## La2SeS3 [#44]
r²SCAN+D4 results
remark: doubtful: it includes the strain energy of another functional's geometry
formation energy referenced to the Immm phases of LaSe2 and LaS2: -15.61 meV per atom